First-principles data

With ωB97M-V//ωB97X-D3(BJ), we obtain for the reactant complex of the gas-phase ligand exchange RhCl(CO)2 + Al(N(CH3)2)3 → Rh(N(CH3)2)(CO)2 + Al(N(CH3)2)2Cl (singlet) (remark: not checked against measurements) a H − H(separated reactants) at 298 K of -159.8 kJ mol⁻¹.